Calculated properties

CO loss from cyclo[C(CHCO)CHCHCHCH]* on Rh(100) to give cyclo[C(CH)CHCHCHCH]* and CO* | RPBE//rev-vdW-DF2 | Ea from the adsorbed reactant: 0.36 eV
the reaction cyclo[CH(CH2CH3)CH2CH2CH2CH2]* → cyclo[C(CH2CH3)CH2CH2CH2CH2]* + H* on Ir(100) | rev-vdW-DF2 (remark: this method missed its lab check) | Ea from the adsorbed reactant: 0.66 eV | ETS relative to the gas-phase reactant: -0.26 eV
reaction AlH3(N(CH3)3)* → AlH2(N(CH3)3)* + H* on Mo(110) precovered with 3.6 N(CH3)2 per nm², periodic surface cell of 1.12 square nanometres | optB88-vdW//rev-vdW-DF2 (remark: the same calculation in rev-vdW-DF2 missed its lab check on clean surfaces' barriers; the layer rearranges into a higher form than its reference, and a lower one may exist; it may split as it lands) | Ea from the adsorbed reactant: 0.05 eV
reaction Al(C2H5)2(EtCp)* → Al(C2H5)(EtCp)* + C2H5* on Al-terminated RuAl(100) | r2SCAN+rVV10//rev-vdW-DF2 (remark: the same calculation in rev-vdW-DF2 missed its lab check; an adsorbate's ring lies on the surface, and has nearly left its metal) | Ea from the adsorbed reactant: 0.86 eV